Within our DFT code (r2SCAN), C in Si(001) under +2.4% strain exposed to Sb at Δμ_Sb = −0.48 eV is found to have an E$_{surf}$ of 0.770 J/m2, a chemical potential at which the surface clears of -1.13 eV, a mean surface stress τ of 0.0752 N/m and a phase-boundary distance of 0.62 eV.
Ge in Si(001) under −2% strain exposed to As at Δμ_As = −0.3 eV was studied in VASP (PBE), where its E$_{surf}$ equals 0.603 J/m2, its chemical potential at which the surface clears equals -0.886 eV, its mean surface stress τ equals 1.55 N/m, its phase-boundary distance equals 0.59 eV and its ΔE$_{seg}$ equals -0.0704 eV.